First-principles data

According to the study of a defect (r2SCAN, against HSE06's band edges, with one trapped carrier's self-interaction removed), a scandium atom occupying a zirconium lattice site (Sc_{Zr}) in orthorhombic PbZrO3 has a defect's formation energy in mid-gap, under the growth that favours it of -0.26 eV. According to the study of a defect (r2SCAN, against HSE06's band edges), a chromium atom occupying a gallium lattice site (Cr_{Ga}) in ordered Ga0.75Al0.25P (I-42m) has a defect's formation energy in mid-gap, under the growth that favours it of 1.51 eV and a defect's formation energy in mid-gap on its cheapest site, under the growth that favours it of 1.51 eV. According to the study of a defect (r2SCAN+rVV10, against HSE06's band edges), a lithium atom occupying an indium lattice site (Li_{In}) in indium telluride (In7Te10) (R32) has a defect's formation energy in mid-gap, under the growth that favours it of 0.94 eV. At the the study of a defect (r2SCAN, against HSE06's band edges) level, interstitial P in Cu2ZnSnSe2S2 (Fmm2) shows a defect's formation energy in mid-gap, under the growth that favours it of 2.43 eV and an interstitial's formation energy in mid-gap, from its element of 2.30 eV. According to the study of a defect (r2SCAN, against HSE06's band edges), interstitial Ga in Lu2Mo4O15 (P21/c) has a defect's formation energy in mid-gap, under the growth that favours it of 1.36 eV and an interstitial's formation energy in mid-gap, from its element of -1.49 eV. At the the study of a defect (r2SCAN+rVV10, against HSE06's band edges) level, interstitial Ni in tetradymite-type Bi2Te2Se (R-3m) shows a defect's formation energy in mid-gap, under the growth that favours it of 0.93 eV and an interstitial's formation energy in mid-gap, from its element of 0.90 eV. According to the study of a defect (r2SCAN, against HSE06's band edges), an interstitial chlorine atom (Cl_{i}) in tin tantalum oxide (SnTaO3) (C2) has a defect's formation energy in mid-gap, under the growth that favours it of -0.49 eV and an interstitial's formation energy in mid-gap, from its element of -2.20 eV. According to the study of a defect (r2SCAN+rVV10, against HSE06's band edges), an interstitial nitrogen atom (N_{i}) in Cd3Se2S (Cc) has a defect's formation energy in mid-gap, under the growth that favours it of 4.08 eV and an interstitial's formation energy in mid-gap, from its element of 3.05 eV. According to the study of a defect (r2SCAN, against HSE06's band edges), interstitial Zn in Y3IrO6 (R-3) has a defect's formation energy in mid-gap, under the growth that favours it of 4.54 eV and an interstitial's formation energy in mid-gap, from its element of 2.77 eV. At the the study of a defect (r2SCAN+rVV10, against HSE06's band edges, with one trapped carrier's self-interaction removed) level, a selenium atom occupying a bromine lattice site (Se_{Br}) in silver magnesium bromide (Ag2MgBr4) (I-42m) shows a defect's formation energy in mid-gap, under the growth that favours it of 0.84 eV. At the the study of a defect (r2SCAN, against HSE06's band edges) level, an interstitial fluorine atom (F_{i}) in FeSi-type RuSi shows a defect's formation energy in mid-gap, under the growth that favours it of 5.50 eV and an interstitial's formation energy in mid-gap, from its element of 1.61 eV. At the the study of a defect (r2SCAN, against HSE06's band edges, with one trapped carrier's self-interaction removed) level, a sodium atom occupying a magnesium lattice site (Na_{Mg}) in ordered Mg0.25Zn0.75Se (P-43m) shows a defect's formation energy in mid-gap, under the growth that favours it of 0.58 eV. At the the study of a defect (r2SCAN, against HSE06's band edges) level, a rhodium atom occupying a titanium lattice site (Rh_{Ti}) in LN-type ZnTiO3 shows a defect's formation energy in mid-gap, under the growth that favours it of 0.50 eV. According to the study of a defect (r2SCAN, against HSE06's band edges), a tantalum atom occupying a platinum lattice site (Ta_{Pt}) in pyrite-type PtN2 has a defect's formation energy in mid-gap, under the growth that favours it of 3.50 eV. At the the study of a defect (r2SCAN, against HSE06's band edges) level, an interstitial copper atom (Cu_{i}) in yttrium zirconium oxide (YZrO3) (C2) shows a defect's formation energy in mid-gap, under the growth that favours it of 3.00 eV and an interstitial's formation energy in mid-gap, from its element of 2.73 eV. According to the study of a defect (r2SCAN, against HSE06's band edges), a titanium atom occupying a copper lattice site (Ti_{Cu}) in Cu2HgGeTeS3 (Cm) has a defect's formation energy in mid-gap, under the growth that favours it of 1.76 eV. At the the study of a defect (r2SCAN, against HSE06's band edges) level, an iron atom occupying a tantalum lattice site (Fe_{Ta}) in M'-YTaO4 shows a defect's formation energy in mid-gap, under the growth that favours it of 0.70 eV. At the the study of a defect (r2SCAN, against HSE06's band edges) level, an interstitial lithium atom (Li_{i}) in keutschite (AgCu2AsS4) shows a defect's formation energy in mid-gap, under the growth that favours it of 1.16 eV and an interstitial's formation energy in mid-gap, from its element of -1.21 eV. According to the study of a defect (r2SCAN+rVV10, against HSE06's band edges), interstitial Mn in AgCd2AlTe4 (I-42m) has a defect's formation energy in mid-gap, under the growth that favours it of 1.77 eV and an interstitial's formation energy in mid-gap, from its element of 0.97 eV. At the the study of a defect (r2SCAN+rVV10, against HSE06's band edges, with one trapped carrier's self-interaction removed) level, a gallium atom occupying a germanium lattice site (Ga_{Ge}) in GeSe2 (Fdd2) shows a defect's formation energy in mid-gap, under the growth that favours it of 0.34 eV and a defect's formation energy in mid-gap on its cheapest site, under the growth that favours it of 0.34 eV. At the the study of a defect (r2SCAN+rVV10, against HSE06's band edges) level, an interstitial cadmium atom (Cd_{i}) in ordered Bi2Te1.5Se1.5 (R3m) shows a defect's formation energy in mid-gap, under the growth that favours it of 0.28 eV and an interstitial's formation energy in mid-gap, from its element of -0.44 eV. At the the study of a defect (r2SCAN+rVV10, against HSE06's band edges) level, Tl on Sn's site in SnGeTe2 (Pm) shows a defect's formation energy in mid-gap, under the growth that favours it of -0.19 eV and a defect's formation energy in mid-gap on its cheapest site, under the growth that favours it of -0.19 eV. According to the study of a defect (r2SCAN+rVV10, against HSE06's band edges), interstitial Mg in Sb8Se3S9 (P-1) has a defect's formation energy in mid-gap, under the growth that favours it of 1.12 eV and an interstitial's formation energy in mid-gap, from its element of -1.75 eV. At the the study of a defect (r2SCAN, against HSE06's band edges, with one trapped carrier's self-interaction removed) level, Sb on Te's site in CuZn2AlTe4 (I-42m) shows a defect's formation energy in mid-gap, under the growth that favours it of 0.55 eV.